Computed values

Sr2ZnNAs in P21/m | PBEsol | lowest optical phonon at the zone centre (negative if imaginary) 65.05 cm⁻¹
Ca4Zn3Sn in R-3m | PET-MAD-S 1.6 (machine-learned potential) | lowest optical phonon at the zone centre (negative if imaginary) 66.10 cm⁻¹
Sc2PBi in R-3m | PBEsol | lowest optical phonon at the zone centre (negative if imaginary) 108.6 cm⁻¹
HfCrRuAl in F-43m | r2SCAN | lowest optical phonon at the zone centre (negative if imaginary) 195.9 cm⁻¹
Ti2VC in P63/mmc | PBEsol | lowest optical phonon at the zone centre (negative if imaginary) 41.86 cm⁻¹
Au6InSn3 in Cmc21 | PET-OMat-S (machine-learned potential) | lowest optical phonon at the zone centre (negative if imaginary) 15.56 cm⁻¹
ordered Hf0.5Ti1.5Cu in P4mm | MACE-MPA-0 (machine-learned potential) | lowest optical phonon at the zone centre (negative if imaginary) 88.90 cm⁻¹
MgZn2F6 in P-31m | SevenNet-0 (machine-learned potential) | lowest optical phonon at the zone centre (negative if imaginary) 77.66 cm⁻¹
MgNi2H3 in Cmce | PBEsol | lowest optical phonon at the zone centre (negative if imaginary) 114.7 cm⁻¹
MnPtGe in P-6m2 | PBEsol | lowest optical phonon at the zone centre (negative if imaginary) 69.37 cm⁻¹
ordered AlAs0.5Sb0.5 in R-3m | PBEsol | lowest optical phonon at the zone centre (negative if imaginary) 95.71 cm⁻¹
Mg6RhAg2 in P-3m1 | PET-MAD-S 1.6 (machine-learned potential) | lowest optical phonon at the zone centre (negative if imaginary) 62.75 cm⁻¹
AuAg4In in P3m1 | PET-OMat-S (machine-learned potential) | lowest optical phonon at the zone centre (negative if imaginary) 32.92 cm⁻¹
Nb5In2 in C2/m | PBEsol | lowest optical phonon at the zone centre (negative if imaginary) 92.53 cm⁻¹
MnAl5 in P6322 | PBEsol | lowest optical phonon at the zone centre (negative if imaginary) 138.0 cm⁻¹
Zr4CoAg in P4/mmm | PET-OMat-S (machine-learned potential) | lowest optical phonon at the zone centre (negative if imaginary) 59.15 cm⁻¹
LaPd5Ag2 in I4/mmm | MACE-MPA-0 (machine-learned potential) | lowest optical phonon at the zone centre (negative if imaginary) 66.64 cm⁻¹
TiSi3C4 in Cm | PBEsol | lowest optical phonon at the zone centre (negative if imaginary) 196.5 cm⁻¹
MgPd2Ag6 in C2/m | EAM (force field) | lowest optical phonon at the zone centre (negative if imaginary) 85.30 cm⁻¹
Mg2Cd2STe3 in Cm | PET-OMAD-S+D3(BJ) (machine-learned potential) | lowest optical phonon at the zone centre (negative if imaginary) 26.98 cm⁻¹
Ti2RuNi2Al5 in P4/mmm | PBEsol | lowest optical phonon at the zone centre (negative if imaginary) 94.26 cm⁻¹
LaZr2Ga2 in I4/mmm | MACE-MPA-0 (machine-learned potential) | lowest optical phonon at the zone centre (negative if imaginary) -38.16 cm⁻¹
Au8In in C2/m | r2SCAN | lowest optical phonon at the zone centre (negative if imaginary) 45.27 cm⁻¹
Pb5SSe2Te2 in Imm2 | MACE-MPA-0 (machine-learned potential) | lowest optical phonon at the zone centre (negative if imaginary) -69.82 cm⁻¹